First-principles data

the short-circuited Ru(0001)/Pca2_1-Hf$_{0.5}$Zr$_{0.5}$O$_{2}$(001)/Ru(0001) heterostructure (8 cation planes thick, ordered alloy, hcp Ru strained to fit the film, abrupt single-domain model, polarization counted from cubic fluorite, at the interface that the polarization points toward) was studied in r²SCAN+rVV10 (remark: not checked against measurements; the electrode is strained by up to 5.9%), where its areal density of contacts from the film's O to the electrode's Ru equals 7.6 per nm², its shortest length of contacts from the film's O to the electrode's Ru equals 2.15 Å, its mean length of contacts from the film's O to the electrode's Ru equals 2.19 Å, its areal density of contacts from the film's Zr to the electrode's Ru equals 20.2 per nm², its shortest length of contacts from the film's Zr to the electrode's Ru equals 2.68 Å and its mean length of contacts from the film's Zr to the electrode's Ru equals 3.35 Å.